Relaxed structures from a DFT study of the etch step (*O)2SiF2 + HF(g) + NH3(g) → (*O)SiF3 + *OH + NH3(g) (HF breaking the Si-O back bond, with NH3 as the proton's relay) on amorphous SiO2 with 4.1 OH per nm²

They can include metastable forms and reference structures, such as a clean host or a free molecule. Learned potentials proposed many of the starting structures, and made any amorphous part.

A slab (F3H14NO58Si29), relaxed in r2SCAN+rVV10 with the first 34 atoms held:
105
Lattice="12.0481 0 0 -0.1842 12.0409 0 0 0 27.5" pbc="T T F"
H 6.495 8.504 6
H 1.397 2.37 6.221
H 5.891 4.253 6.189
H 11.44 11.547 6.235
O 0.269 11.591 6.618
O 0.771 2.226 6.933
O 8.161 3.645 7.092
H 10.633 4.226 7.212
Si 6.606 3.958 7.436
Si 6.571 8.685 7.449
Si 0.771 0.764 7.654
O 7.192 10.182 7.743
H 2.94 4.14 7.884
Si 9.444 3.98 8.027
O 5.941 2.668 8.148
O 7.549 7.546 8.092
O 5.076 8.57 8.086
O 2.237 0.405 8.21
O 6.488 5.182 8.481
O 9.145 0.083 8.704
O 11.695 0.874 8.784
O 9.067 5.368 8.81
O 3.884 10.753 8.875
O 9.703 2.679 8.951
Si 7.654 6.183 8.968
Si 7.948 10.878 9
Si 3.326 0.06 9.347
Si 10.2 1.178 9.301
Si 4.285 9.267 9.312
O 8.806 9.659 9.647
O 2.968 8.441 9.835
O 6.863 11.426 10.101
O 5.329 9.28 10.562
O 2.308 11.819 10.685
Si 3.008 4.301 9.331
O 3.001 5.896 9.476
O 4.471 1.165 9.658
Si 5.357 2.518 9.662
O 4.381 3.751 9.985
O 1.801 3.594 10.149
O 7.318 6.457 10.522
Si 2.841 7.027 10.588
O 6.53 2.624 10.792
O 10.34 1.095 10.901
Si 9.198 9.489 11.216
O 1.404 6.798 11.308
O 10.676 10.03 11.48
O 11.737 3.278 11.553
O 4.131 7.039 11.588
O 9.045 3.182 11.743
Si 1.307 3.321 11.673
O 9.012 7.978 11.744
Si 7.095 11.498 11.705
Si 10.458 2.366 11.911
Si 4.969 8.403 11.923
Si 7.614 2.446 11.981
Si 7.671 7.093 11.954
Si 2.007 0.297 12.136
O 7.947 0.87 12.066
O 8.162 10.361 12.104
O 1.973 1.93 12.211
O 0.314 11.84 12.352
O 6.41 7.952 12.52
O 1.715 4.581 12.639
O 5.846 11.329 12.715
Si 1.178 6.121 12.777
Si 11.424 10.616 12.79
O 3.999 9.264 12.879
O 8.01 5.943 13.035
O 0.268 9.373 13.3
O 2.751 11.622 13.256
O 10.71 1.827 13.395
O 11.725 6.104 13.404
O 7.125 2.817 13.49
O 1.936 7.197 13.747
O 10.339 11.234 13.85
Si 3.367 10.293 13.966
H 7.941 10.289 14.333
Si 1.139 8.5 14.356
Si 5.948 11.309 14.369
Si 10.326 0.698 14.484
F 9.328 4.21 14.464
Si 8.653 5.637 14.462
Si 7.396 1.888 14.816
O 6.229 0.786 14.903
O 8.779 1.039 14.881
O 2.276 9.518 14.885
O 7.151 10.364 14.878
O 4.558 10.743 14.945
Si 11.371 6.469 14.987
O 9.744 6.688 14.971
O 0.053 7.879 15.383
F 7.477 5.546 15.523
O 11.273 0.762 15.777
H 7.114 3.761 16.031
O 11.885 5.394 16.027
H 11.43 1.666 16.143
O 7.309 2.824 16.145
H 11.559 4.492 16.26
F 11.21 3.093 16.853
H 8.489 2.302 17.477
H 10.245 2.59 17.48
H 9.505 1.014 17.729
N 9.351 1.995 17.946
H 9.274 2.113 18.948

A slab (F2H10O58Si29), relaxed in r2SCAN+rVV10 with the first 34 atoms held:
99
Lattice="12.0481 0 0 -0.1842 12.0409 0 0 0 27.5" pbc="T T F"
H 6.495 8.504 6
H 1.397 2.37 6.221
H 5.891 4.253 6.189
H 11.44 11.547 6.235
O 0.269 11.591 6.618
O 0.771 2.226 6.933
O 8.161 3.645 7.092
H 10.633 4.226 7.212
Si 6.606 3.958 7.436
Si 6.571 8.685 7.449
Si 0.771 0.764 7.654
O 7.192 10.182 7.743
H 2.94 4.14 7.884
Si 9.444 3.98 8.027
O 5.941 2.668 8.148
O 7.549 7.546 8.092
O 5.076 8.57 8.086
O 2.237 0.405 8.21
O 6.488 5.182 8.481
O 9.145 0.083 8.704
O 11.695 0.874 8.784
O 9.067 5.368 8.81
O 3.884 10.753 8.875
O 9.703 2.679 8.951
Si 7.654 6.183 8.968
Si 7.948 10.878 9
Si 3.326 0.06 9.347
Si 10.2 1.178 9.301
Si 4.285 9.267 9.312
O 8.806 9.659 9.647
O 2.968 8.441 9.835
O 6.863 11.426 10.101
O 5.329 9.28 10.562
O 2.308 11.819 10.685
Si 3.013 4.298 9.329
O 3.014 5.893 9.465
O 4.471 1.164 9.659
Si 5.361 2.516 9.665
O 4.382 3.748 9.987
O 1.803 3.594 10.147
O 7.309 6.46 10.518
Si 2.85 7.023 10.576
O 6.53 2.627 10.796
O 10.345 1.097 10.902
Si 9.187 9.488 11.221
O 1.406 6.791 11.281
O 11.731 3.284 11.544
O 10.665 10.024 11.503
O 4.131 7.036 11.585
Si 1.301 3.314 11.664
O 9.003 7.975 11.744
Si 7.088 11.501 11.708
O 9.042 3.182 11.756
Si 10.455 2.369 11.909
Si 4.967 8.403 11.923
Si 7.606 2.445 11.996
Si 7.66 7.091 11.951
Si 2.003 0.287 12.137
O 7.951 0.871 12.051
O 8.154 10.362 12.106
O 1.956 1.921 12.21
O 0.316 11.815 12.357
O 6.404 7.952 12.522
O 1.704 4.575 12.635
Si 1.175 6.118 12.745
O 5.84 11.343 12.72
Si 11.413 10.609 12.811
O 3.988 9.259 12.874
O 7.99 5.931 13.022
O 11.707 6.117 13.343
O 2.742 11.613 13.261
O 10.731 1.839 13.398
O 0.224 9.353 13.352
O 7.117 2.812 13.498
O 1.929 7.184 13.727
O 10.352 11.251 13.882
Si 3.364 10.285 13.968
Si 1.139 8.475 14.365
H 7.953 10.355 14.385
Si 5.937 11.328 14.38
Si 10.293 0.728 14.477
F 9.327 4.239 14.476
Si 8.616 5.651 14.46
O 8.741 0.999 14.821
Si 7.381 1.899 14.849
O 6.198 0.804 14.908
Si 11.337 6.46 14.918
O 9.725 6.715 14.925
O 2.271 9.499 14.884
O 7.131 10.368 14.884
O 4.55 10.738 14.945
O 0.078 7.803 15.401
F 7.454 5.592 15.523
O 11.245 0.981 15.761
H 11.464 4.382 15.765
O 11.788 5.274 15.91
H 7.056 3.718 16.131
O 7.382 2.817 16.165
H 11.087 0.489 16.568
